DFT results

- phi-AgIn2 (I4/mcm), (101) surface, 11.2 Å film: WC (remark: doubtful) density of states within about 0.2 eV of the Fermi level 0.382 states/eV per atom
- gallium aluminum arsenide Ga₂AlAs₃ (Imm2, orthorhombic), (010) surface plane, 18.3 Å thick: PET-OMAD-S (machine-learned potential) surface energy 0.6 J/m2